{"formula": "bare W(110) versus 4H-SiC(0001), with one OH on each top Si atom", "case": "initial uptake of tetrakis(dimethylamido)hafnium after the inhibitor aniline (100 Pa; a full layer wherever it stays), precursor at 10 Pa", "xc": "transition-state theory on optB88-vdW//r²SCAN+rVV10 (no better than guessing on published processes)", "remark": "r2SCAN+rVV10 missed its lab check on sticking probabilities; first steps on ideal surfaces, not a film's selectivity; this approach missed its lab check on selectivity; uptake on W(110) is rough; uptake on hydroxylated SiC may be too high", "decimal log of the ratio of uptake rates on W(110) and on OH-terminated SiC at 150 °C": -4.1, "decimal log of the ratio of uptake rates on W(110) and on OH-terminated SiC at 250 °C": -5.4, "decimal log of the ratio of uptake rates on W(110) and on OH-terminated SiC at 350 °C": -5.2}